Task: estimate the r²SCAN+U result for TiTcO₄ (space group P2₁2₁2, #18).
Answer: E(lowest non-altermagnetic order) − E(lowest altermagnetic order) -5.0 meV per magnetic atom